First-principles data

Crystal	Space group	System	Theory	Remark	Result
aluminum nitride (AlN)	-	arsenic incorporated on the aluminum sublattice, M_tot = 0 μ_B at q = +2, M_tot = 1 μ_B at q = +1	HISS	one charge is never the lowest (negative U); this method missed its lab check	(2+/+) defect level above the top of the valence band 4.27 eV; (2+/+) defect level below the bottom of the conduction band 2.35 eV
4H-silicon carbide	-	defect pair of a silicon antisite on the carbon site and an oxygen interstitial defect, at the k site of C, total magnetic moment 1 μ_B for q = +1 and 0 μ_B for q = 0	HSE06	one charge is never the lowest (negative U)	(+/0) defect level above the top of the valence band 1.09 eV; donor ionization energy (+/0) 2.05 eV
gallium phosphide (GaP)	-	rhenium incorporated on the gallium sublattice	G₀W₀@r2SCAN + r2SCAN relaxation energies	spin-orbit coupling matters here, and is left out; less sure for a partly filled d or f shell; a charge may not be stable; not converged with the cell's size; not checked against measurements	(-/2-) defect level above the top of the valence band 2.49 eV
ScAl7N8	Cm	Pt on Sc's site, an ordered alloy	r2SCAN with HSE06 band edges	spin-orbit coupling matters here, and is left out; less sure for a partly filled d or f shell; an unsure finite-size correction; the carriers may be the host's own; a charge may not be stable; the host's gap may be too narrow	(3+/2+) defect level above the top of the valence band 0.52 eV; (3+/2+) defect level below the bottom of the conduction band 4.83 eV